Computed values

1. rhombohedral BaSiF (R3̄m): r²SCAN mean Bader basin volume (Ba) 25.9 Å³, mean Bader basin volume (Si) 27.0 Å³, mean Bader basin volume (F) 15.9 Å³
2. monoclinic La₈Cu₂Zn (C2/m): r²SCAN mean Bader basin volume (La) 30.2 Å³, mean Bader basin volume (Cu) 28.9 Å³, mean Bader basin volume (Zn) 32.4 Å³